Within PBEsol + Boltzmann transport with a constant relaxation time, Ba5Sn3 (I4/mcm) (r2SCAN structure) (remark: the same calculation in r2SCAN missed its lab check on Hall coefficients for a constant mean free path; so anisotropic that a polycrystal's value can lie far from the mean) is found to have an ordinary weak-field Hall coefficient at 295 K (negative if electron-like) (field along a) of -54.4 ×10⁻¹⁰ m³/C, an ordinary weak-field Hall coefficient at 295 K (negative if electron-like) (field along c) of 86.9 ×10⁻¹⁰ m³/C and an ordinary weak-field Hall coefficient at 295 K (negative if electron-like) (averaged over directions) of -7.33 ×10⁻¹⁰ m³/C.
orthorhombic Ca₂Rh₅B₄ (Fmmm) (r2SCAN structure, axes a < b < c) was studied in HSE06 + Boltzmann transport with a constant relaxation time (remark: the same calculation in r2SCAN missed its lab check on Hall coefficients for a constant mean free path), where its ordinary weak-field Hall coefficient at 295 K (negative if electron-like) (field along a) equals 3.42 ×10⁻¹⁰ m³/C, its ordinary weak-field Hall coefficient at 295 K (negative if electron-like) (field along b) equals 7.60 ×10⁻¹⁰ m³/C, its ordinary weak-field Hall coefficient at 295 K (negative if electron-like) (field along c) equals 3.94 ×10⁻¹⁰ m³/C and its ordinary weak-field Hall coefficient at 295 K (negative if electron-like) (averaged over directions) equals 4.99 ×10⁻¹⁰ m³/C.
cubic ordered Mg₀.₅Hg₀.₅ (Pm-3m) (r2SCAN structure) was studied in PBEsol + Boltzmann transport with a constant relaxation time (remark: the same calculation in r2SCAN missed its lab check on Hall coefficients for a constant mean free path; the mean Hall coefficient's sign depends on the scattering that is assumed), where its ordinary weak-field Hall coefficient at 295 K (negative if electron-like) equals -0.046 ×10⁻¹⁰ m³/C.
delta′-dititanium nitride (I4₁/amd) (r2SCAN structure) was studied in r2SCAN + Boltzmann transport with a constant mean free path (remark: this method missed its lab check; the mean Hall coefficient's sign depends on the scattering that is assumed; the bands' parts of the mean Hall coefficient nearly cancel, so unequal scattering could change even its sign), where its ordinary weak-field Hall coefficient at 295 K (negative if electron-like) (field along a) equals 1.03 ×10⁻¹⁰ m³/C, its ordinary weak-field Hall coefficient at 295 K (negative if electron-like) (field along c) equals -0.490 ×10⁻¹⁰ m³/C and its ordinary weak-field Hall coefficient at 295 K (negative if electron-like) (averaged over directions) equals 0.524 ×10⁻¹⁰ m³/C.
Within r2SCAN + Boltzmann transport with a constant mean free path, Ta5Sb4 (I4/m) (r2SCAN structure) (remark: this method missed its lab check; a component's sign depends on the scattering that is assumed) is found to have an ordinary weak-field Hall coefficient at 295 K (negative if electron-like) (field along a) of 0.328 ×10⁻¹⁰ m³/C, an ordinary weak-field Hall coefficient at 295 K (negative if electron-like) (field along c) of -14.6 ×10⁻¹⁰ m³/C and an ordinary weak-field Hall coefficient at 295 K (negative if electron-like) (averaged over directions) of -4.64 ×10⁻¹⁰ m³/C.
Within r2SCAN + Boltzmann transport with a constant mean free path, BaRh3Pb6 (Cmcm) (r2SCAN structure, axes c < a < b) (remark: this method missed its lab check; the mean Hall coefficient's sign depends on the scattering that is assumed; the bands' parts of the mean Hall coefficient nearly cancel, so unequal scattering could change even its sign; so anisotropic that a polycrystal's value can lie far from the mean) is found to have an ordinary weak-field Hall coefficient at 295 K (negative if electron-like) (field along a) of -0.953 ×10⁻¹⁰ m³/C, an ordinary weak-field Hall coefficient at 295 K (negative if electron-like) (field along b) of 2.18 ×10⁻¹⁰ m³/C, an ordinary weak-field Hall coefficient at 295 K (negative if electron-like) (field along c) of -1.45 ×10⁻¹⁰ m³/C and an ordinary weak-field Hall coefficient at 295 K (negative if electron-like) (averaged over directions) of -0.073 ×10⁻¹⁰ m³/C.
Within r2SCAN + Boltzmann transport with a constant mean free path, hexagonal YNi₃Ga₂ (P6/mmm) (r2SCAN structure) (remark: this method missed its lab check; the mean Hall coefficient's sign depends on the scattering that is assumed; so anisotropic that a polycrystal's value can lie far from the mean) is found to have an ordinary weak-field Hall coefficient at 295 K (negative if electron-like) (field along a) of -2.39 ×10⁻¹⁰ m³/C, an ordinary weak-field Hall coefficient at 295 K (negative if electron-like) (field along c) of -3.83 ×10⁻¹⁰ m³/C and an ordinary weak-field Hall coefficient at 295 K (negative if electron-like) (averaged over directions) of -2.87 ×10⁻¹⁰ m³/C.
Within LAK + Boltzmann transport with a constant mean free path, LuRu3B2 (P6/mmm) (r2SCAN structure) (remark: the same calculation in r2SCAN missed its lab check) is found to have an ordinary weak-field Hall coefficient at 295 K (negative if electron-like) (field along a) of 0.131 ×10⁻¹⁰ m³/C, an ordinary weak-field Hall coefficient at 295 K (negative if electron-like) (field along c) of 1.96 ×10⁻¹⁰ m³/C and an ordinary weak-field Hall coefficient at 295 K (negative if electron-like) (averaged over directions) of 0.739 ×10⁻¹⁰ m³/C.
NaSn5 (P-421m) (r2SCAN structure) was studied in r2SCAN + SOC + Boltzmann transport with a constant relaxation time (remark: the same calculation in r2SCAN missed its lab check on Hall coefficients for a constant mean free path; so anisotropic that a polycrystal's value can lie far from the mean), where its ordinary weak-field Hall coefficient at 295 K (negative if electron-like) (field along a) equals -7.08 ×10⁻¹⁰ m³/C, its ordinary weak-field Hall coefficient at 295 K (negative if electron-like) (field along c) equals -0.578 ×10⁻¹⁰ m³/C and its ordinary weak-field Hall coefficient at 295 K (negative if electron-like) (averaged over directions) equals -4.91 ×10⁻¹⁰ m³/C.
orthorhombic Sc₃RuC₄ (Immm) (r2SCAN structure, axes a < b < c) was studied in LAK + Boltzmann transport with a constant relaxation time (remark: the same calculation in r2SCAN missed its lab check on Hall coefficients for a constant mean free path; the lattice has imaginary phonons at 295 K in one or more functionals; the mean Hall coefficient's sign depends on the scattering that is assumed; so anisotropic that a polycrystal's value can lie far from the mean), where its ordinary weak-field Hall coefficient at 295 K (negative if electron-like) (field along a) equals 2.05 ×10⁻¹⁰ m³/C, its ordinary weak-field Hall coefficient at 295 K (negative if electron-like) (field along b) equals 7.97 ×10⁻¹⁰ m³/C, its ordinary weak-field Hall coefficient at 295 K (negative if electron-like) (field along c) equals 1.07 ×10⁻¹⁰ m³/C and its ordinary weak-field Hall coefficient at 295 K (negative if electron-like) (averaged over directions) equals 3.70 ×10⁻¹⁰ m³/C.
Within LAK + Boltzmann transport with a constant mean free path, tetragonal HfNi₄P₂ (P4₂/mnm) (r2SCAN structure) (remark: the same calculation in r2SCAN missed its lab check) is found to have an ordinary weak-field Hall coefficient at 295 K (negative if electron-like) (field along a) of 0.704 ×10⁻¹⁰ m³/C, an ordinary weak-field Hall coefficient at 295 K (negative if electron-like) (field along c) of 1.04 ×10⁻¹⁰ m³/C and an ordinary weak-field Hall coefficient at 295 K (negative if electron-like) (averaged over directions) of 0.815 ×10⁻¹⁰ m³/C.
Within PBEsol + Boltzmann transport with a constant relaxation time, L11 PtCu (r2SCAN structure) (remark: the same calculation in r2SCAN missed its lab check on Hall coefficients for a constant mean free path; the mean Hall coefficient's sign depends on the scattering that is assumed; so anisotropic that a polycrystal's value can lie far from the mean) is found to have an ordinary weak-field Hall coefficient at 295 K (negative if electron-like) (field along a) of -0.074 ×10⁻¹⁰ m³/C, an ordinary weak-field Hall coefficient at 295 K (negative if electron-like) (field along c) of 1.24 ×10⁻¹⁰ m³/C and an ordinary weak-field Hall coefficient at 295 K (negative if electron-like) (averaged over directions) of 0.363 ×10⁻¹⁰ m³/C.
Within PBEsol + Boltzmann transport with a constant relaxation time, CaPdIn4 (Cmcm) (r2SCAN structure, axes a < c < b) (remark: the same calculation in r2SCAN missed its lab check on Hall coefficients for a constant mean free path) is found to have an ordinary weak-field Hall coefficient at 295 K (negative if electron-like) (field along a) of 0.929 ×10⁻¹⁰ m³/C, an ordinary weak-field Hall coefficient at 295 K (negative if electron-like) (field along b) of 0.422 ×10⁻¹⁰ m³/C, an ordinary weak-field Hall coefficient at 295 K (negative if electron-like) (field along c) of 2.75 ×10⁻¹⁰ m³/C and an ordinary weak-field Hall coefficient at 295 K (negative if electron-like) (averaged over directions) of 1.37 ×10⁻¹⁰ m³/C.
hexagonal SnNbS₂ (P6₃/mmc) (r2SCAN structure) was studied in PBEsol + Boltzmann transport with a constant relaxation time (remark: the same calculation in r2SCAN missed its lab check on Hall coefficients for a constant mean free path; the mean Hall coefficient's sign depends on the scattering that is assumed; so anisotropic that a polycrystal's value can lie far from the mean), where its ordinary weak-field Hall coefficient at 295 K (negative if electron-like) (field along a) equals 1.82 ×10⁻¹⁰ m³/C, its ordinary weak-field Hall coefficient at 295 K (negative if electron-like) (field along c) equals 0.470 ×10⁻¹⁰ m³/C and its ordinary weak-field Hall coefficient at 295 K (negative if electron-like) (averaged over directions) equals 1.37 ×10⁻¹⁰ m³/C.
Within PBEsol + Boltzmann transport with a constant relaxation time, YGaI (P-3m1) (r2SCAN structure) (remark: the same calculation in r2SCAN missed its lab check on Hall coefficients for a constant mean free path; without dispersion, so weakly bound layers or chains may lie too far apart; so anisotropic that a polycrystal's value can lie far from the mean) is found to have an ordinary weak-field Hall coefficient at 295 K (negative if electron-like) (field along a) of 24.7 ×10⁻¹⁰ m³/C, an ordinary weak-field Hall coefficient at 295 K (negative if electron-like) (field along c) of -37.7 ×10⁻¹⁰ m³/C and an ordinary weak-field Hall coefficient at 295 K (negative if electron-like) (averaged over directions) of 3.94 ×10⁻¹⁰ m³/C.
ZrPdSb (Pnma) (r2SCAN structure, axes b < a < c) was studied in PBEsol + Boltzmann transport with a constant relaxation time (remark: the same calculation in r2SCAN missed its lab check on Hall coefficients for a constant mean free path), where its ordinary weak-field Hall coefficient at 295 K (negative if electron-like) (field along a) equals 11.5 ×10⁻¹⁰ m³/C, its ordinary weak-field Hall coefficient at 295 K (negative if electron-like) (field along b) equals 1.63 ×10⁻¹⁰ m³/C, its ordinary weak-field Hall coefficient at 295 K (negative if electron-like) (field along c) equals 6.20 ×10⁻¹⁰ m³/C and its ordinary weak-field Hall coefficient at 295 K (negative if electron-like) (averaged over directions) equals 6.44 ×10⁻¹⁰ m³/C.